Compound, Symmetry, Theory, Remark, Calculated direct band gap [eV]
Na₆PBi, #166, PBE+D3(BJ), doubtful: the gap is so narrow that the bands may be crossed or inverted, 0.026